Simulation summary

| Compound | Space group | Method | Result |
|---|---|---|---|
| Pr-Sc-Pt-Zn compound PrScPt$_{2}$Zn | F222 | PBEsol | density of states within about 0.4 eV of the Fermi level 1.776 states/eV per atom; spin polarisation near the Fermi level 64.88 %; largest spin moment on one atom 2.011 μB |
| Rh4CuCoTi6 | I4/mmm | r2SCAN | density of states within about 0.4 eV of the Fermi level 0.988 states/eV per atom; spin polarisation near the Fermi level 11.25 %; highest zone-centre vibration of the computed cell 277.2 cm⁻¹ |
| Ge4Te4SSe3 | Cm | rVV10 | density of states within about 0.4 eV of the Fermi level 0.435 states/eV per atom |
| palladium germanide (Pd$_{4}$Ge) | P2/m | rev-vdW-DF2 | density of states within about 0.4 eV of the Fermi level 0.512 states/eV per atom |